Simulation summary

According to rev-vdW-DF2, CoCp2 adsorbed on Co/Si-terminated CoSi(100) precovered with 14.1 Si per nm² (supercell area of 1.56 nm²) has a shortest bond from adsorbate C to surface Si of 1.99 Å, a longest Co-C bond length within the adsorbate of 2.10 Å and a longest C-C bond length within the adsorbate of 1.51 Å.